First-principles data

[scalar-relativistic CCSD(T)] an isolated pair of neutral F and Bi atoms, lowest electronic state found, head-on collision, by centre-of-mass energy (remark: not checked against measurements; lacks spin-orbit coupling, which matters here): turning-point distance for a collision energy of 1 eV = 1.565 Å, turning-point distance for a collision energy of 3 eV = 1.511 Å, turning-point distance for a collision energy of 10 eV = 1.390 Å, turning-point distance for a collision energy of 30 eV = 1.220 Å, turning-point distance for a collision energy of 100 eV = 0.988 Å
[HSE06] 4H-SiC, point defect Mn_Si, Si(h) site, total magnetization 2 μ_B (q = +1) and 3 μ_B (q = 0): (0/+) donor level above the valence band = 1.04 eV, (0/+) donor level below the conduction band = 2.10 eV
[rev-vdW-DF2] hydroxylated (101) face of α-cristobalite SiO2 with 4.9 OH nm⁻² present as single silanols, band of the O-H stretch of weakly hydrogen-bonded OH bonded to Si (the lower in wavenumber of 2 such; one mode per cell) at the reacting site after the step O-H* + HfBr4 → O-HfBr3* + HBr, cell area 1.6 nm² (remark: the product may have lower forms): mean bond distance of the stretching bonds = 0.981 Å
[HSE06] SiO2 on 4H-SiC(11-20), Si atom (bonded to 4 O at 1.61 to 1.64 Å; 2.8 Å from the defect's centre; 5.1 Å into the amorphous SiO2 from the interface) at an O vacancy (charge +2; 4.0 Å into the amorphous SiO2 from the interface) in a stack (remark: one small model of the interface): ground-state IAO charge of Si = 1.85 e
[scalar-relativistic r2SCAN] homonuclear pair of neutral potassium atoms in isolation, lowest electronic state found, classical scattering by the repulsive part of the potential, K striking K at rest, by laboratory energy (remark: not checked against measurements): nuclear stopping cross-section ε_n at an incident energy of 200 eV = 383 eV Å², nuclear stopping cross-section ε_n at an incident energy of 600 eV = 622 eV Å², nuclear stopping cross-section ε_n at an incident energy of 2000 eV = 938 eV Å², nuclear stopping cross-section ε_n at an incident energy of 6000 eV = 1220 eV Å²
[r2SCAN] a-InGaZnO4 at a low density of 5.53 g/cm³, O atom (bonded to 1 In, 1 Ga and 1 Zn; 3.82 Å from the defect) at an O vacancy holding two H (charge 0; as two H on metals; the missing O was bonded to 4 In; nearest metals In at 2.1 Å, In at 2.3 Å, In at 2.3 Å, In at 2.5 Å and Zn at 3.5 Å) (remark: such values missed their lab check; a learned potential made the glass; the structure isn't a minimum in HSE06): NQCC C_Q for ¹⁷O = 5.47 MHz, electric-field-gradient (EFG) asymmetry η = 0.50
[r2SCAN+rVV10] single Bi atom on free-standing monolayer 1H-MoS2 with a V_MoS6 vacancy complex (one Mo and its six S neighbours missing) (remark: not checked against measurements; the empty opening is metastable; the atom falls into the opening, which then holds it; leaving the opening costs more): through-plane migration barrier across the sheet from the landing site = 0.00 eV
[r2SCAN+rVV10] CH4* on diamond(100)-2×1 with singly H-terminated dimer atoms, non-dissociative adsorption, θ = 0.99 nm⁻²: E_def,surf = 0.00 eV, adsorbate deformation energy = 0.00 eV, interaction energy of adsorbate and substrate frozen in their adsorbed geometries = -0.11 eV, ΔE_c,nl on adsorption (nonlocal dispersion term) = -0.09 eV, ZPE change on adsorption = 0.02 eV, maximum harmonic frequency of the adsorbate = 3146 cm-1
[PBEsol + transition-state theory with r2SCAN vibrations] Rh2Si (space group Pnma, orthorhombic), point defect Rh_i (remark: the same calculation in r2SCAN missed its lab check on diffusion in compounds): log10(D_defect,b / cm² s⁻¹) at 300 °C = -5.6
[harmonic transition-state theory on r2SCAN+rVV10//rev-vdW-DF2] the reaction W((CH3)3CN)2(N(CH3)2)2* → W((CH3)3CN)2(CH3NCH2)(N(CH3)2)* + H* on W(110) (remark: the same calculation in rev-vdW-DF2 missed its lab check on barriers): log10 of the rate constant of the forward reaction in s⁻¹ at 200 °C = 8.6, log10 of the rate constant of the forward reaction in s⁻¹ at 300 °C = 9.3, log10 of the rate constant of the forward reaction in s⁻¹ at 400 °C = 9.9, log10(k_rev/s⁻¹) at 300 °C, per site at unit coverages = -3.5, log10 of the reaction probability per gas-surface collision at 300 °C = 0.0
[r2SCAN + T-matrix and Boltzmann transport] wurtzite GaN, point defect Ba_Ga, 1×10²⁰ cm⁻³ of defects in the -1 charge state, neglecting phonon-carrier scattering (remark: this method missed its lab check on dopants that give free carriers; the defect's scattering is probably a little low): avg. phonon-defect scattering rate (ΔIFC only, f = 1 THz) = 0.35 ns⁻¹, avg. phonon-defect scattering rate (ΔIFC only, f = 1.5 THz) = 2.2 ns⁻¹, avg. phonon-defect scattering rate (ΔIFC only, f = 2 THz) = 11 ns⁻¹, avg. phonon-defect scattering rate (ΔIFC only, f = 3 THz) = 220 ns⁻¹, avg. phonon-defect scattering rate (ΔIFC only, f = 4 THz) = 85 ns⁻¹, avg. phonon-defect scattering rate (ΔIFC only, f = 6 THz) = 51 ns⁻¹
[r2SCAN-D4//PBE0-D3(BJ)] gas-phase reaction Al(iPr-amd)(C2H5)2 → AlH(iPr-amd)(C2H5) + C2H4, iPr-amd: N,N'-diisopropylacetamidinate (remark: the same calculation in ωB97M-V missed its lab check): reaction enthalpy at 298 K = 127.5 kJ/mol
[LAK on r2SCAN geometries] amorphous indium gallium zinc oxide with an atomic ratio of In:Ga:Zn = 1:3:2, H atom (neighbours Ga at 1.56 Å (which has 3 O), Zn at 1.91 Å (3 O); nearest O at 2.53 and 2.68 Å) at an O vacancy holding one H (charge +1; as H on metal; the missing O was bonded to 1 In, 1 Ga and 2 Zn; nearest metals Ga at 1.7 Å, Zn at 2.1 Å, Zn at 2.3 Å, In at 2.8 Å and Ga at 3.5 Å) (remark: such values missed their lab check, which had only other elements; a learned potential made the glass): C_Q (e²qQ/h) of ²H = 0.090 MHz, electric-field-gradient (EFG) asymmetry η = 0.12
[PBE0-D3(BJ)//ωB97X-D3(BJ)] gas-phase dissociative electron attachment e⁻ + HiPr-fmd → CH3CHNCHNHCH(CH3)2 + CH3⁻, parent molecule: N,N'-diisopropylformamidine (remark: not checked against measurements): thermochemical threshold at 0 K = 3.16 eV
[r2SCAN+rVV10] perovskite polymorph of SrZrO3, P21/m film in (001) orientation, strained -2% along both in-plane directions (remark: not checked against measurements): ⟨Sr–X⟩ bond length = 2.634 Å, shortest Sr–X bond (X = any bonded atom) = 2.460 Å, effective number of neighbours coordinating strontium = 7.6, maximum deviation of strontium from its ideal crystallographic position = 0.18 Å, ⟨Zr–X⟩ bond length = 2.083 Å, shortest Zr–X bond (X = any bonded atom) = 2.065 Å
[RPBE-D3//r2SCAN+rVV10] WCl6 on clean monoclinic ZrO2(-111), coverage 0.75 per nm², reacted: split into WCl5 (on O and Zr) and Cl (on Zr), 1 W-Cl bond opened (remark: not checked against measurements; other products may be lower): energy change on reactive adsorption of the gas-phase molecule (negative if exothermic) = -2.77 eV
[rev-vdW-DF2] SiHBr2(ads) on the mixed Sc–Si termination of ScSi(010) (unit cell edges c < a < b) (remark: this method missed its lab check; the program warned about an electronic state; an adsorbate has partly split; some starts fell apart, so it may be short-lived): reaction energy to form it from the gases HBr, SiH4 and H2 = -3.68 eV
[r2SCAN+rVV10] rock salt GaN with Sb on 8.33% of the cation sites, stress-free, one quasi-random Ga44Sb4N48 cell (remark: this method missed its lab check; a structure has almost no gap, so the k-mesh may be too coarse): total energy relative to the wurtzite structure = 811.4 meV per formula unit
[r2SCAN+rVV10] atomic Cl adsorbed on fluorinated hexagonal La2O3(0001), with 15.0 F per nm², surface concentration 0.83E14 cm-2 (remark: one of several forms of this termination; the surface is metastable, as it has a lower form): net QTAIM charge of the adsorbate = -0.72 e, ΔE_vac on adsorption = 0.22 eV, absolute net spin population of the adsorbate from Hirshfeld analysis = 0.00 μ_B
[r2SCAN] amorphous indium gallium zinc oxide with an atomic ratio of In:Ga:Zn = 4:2:3, O atom (neighbours Zn at 1.92 Å (which has 3 O), Ga at 2.10 Å (5 O), In at 2.10 Å (5 O), In at 2.58 Å (6 O); 3.3 Å from the defect) at an O vacancy (charge 0; the missing O was bonded to 1 In, 1 Ga and 1 Zn; nearest metals Ga at 1.5 Å, In at 1.7 Å, Zn at 2.3 Å, In at 3.2 Å and Zn at 3.4 Å) (remark: such values missed their lab check; a learned potential made the glass): NQCC C_Q for ¹⁷O = 1.69 MHz, electric-field-gradient (EFG) asymmetry η = 0.38
[a collision-limit estimate on PBE0-D3(BJ)] gas-phase reaction TiH2 → TiH + H (remark: not checked against measurements): upper-limit estimate of log10(k_∞ / s⁻¹) at T = 200 °C = -11.8, upper-limit estimate of log10(k_∞ / s⁻¹) at T = 300 °C = -6.9, upper-limit estimate of log10(k_∞ / s⁻¹) at T = 400 °C = -3.5
[HSE06 (partly with r2SCAN force constants) + T-matrix and Boltzmann transport] wurtzite ZnO, point defect Ga_Zn, direction-averaged, q = +1, n_def = 1e20 cm⁻³, carrier-phonon scattering not included (remark: the same calculation in r2SCAN missed its lab check on dopants that give free carriers; the defect's scattering is probably a little low): κ_L (300 K, boundary MFP 20 nm) = 10.4 W/(m·K), κ_L (300 K, boundary MFP 100 nm) = 21.0 W/(m·K), κ_L (300 K, boundary MFP 1000 nm) = 36.2 W/(m·K)
[optB88-vdW//rev-vdW-DF2] the reaction SiH2Br* → SiH2* + Br* on Si-terminated TaSi2(10-12) (remark: not checked against measurements): surface reaction energy ΔE, each adsorbate in its own cell = -0.51 eV
[HSE06] an O vacancy near the interface of amorphous SiO2 on amorphous InGaZnO4 (model 2), 2.9 Å into the amorphous SiO2 from interface 1, at a site bonded to 2 Si (remark: one site in one model; a metastable level; the defect moves or rebonds away from this site; includes a wider rearrangement of the stack; not converged with the cell's size; this method missed its lab check): (+2/+1) charge transition level above the VBM of amorphous InGaZnO4 = 2.30 eV, E_c − E(+2/+1), amorphous InGaZnO4 = 0.32 eV, (+2/+1) charge transition level above the VBM of amorphous SiO2 = 3.62 eV, E_c − E(+2/+1), amorphous SiO2 = 3.86 eV